## Mo7Ta [I4/mmm, #139]
GGA-PBEsol results
elastic stiffness c33: 474.9 GPa
elastic stiffness c44: 100.6 GPa
Poisson's ratio (Hill): 0.306
aggregate compressional wave velocity VP: 6.169 km s⁻¹
transverse sound velocity vt of the polycrystalline aggregate: 3.264 km s⁻¹
elastic-constant Debye temperature TD: 434.9 K

## Y2CoNiB2N2 [P-4m2]
GGA-PBEsol results
elastic stiffness c33: 380.7 GPa
elastic stiffness c44: 114.4 GPa
Poisson's ratio (Hill): 0.263
aggregate compressional wave velocity VP: 7.420 km s⁻¹
transverse sound velocity vt of the polycrystalline aggregate: 4.208 km s⁻¹
elastic-constant Debye temperature TD: 625.6 K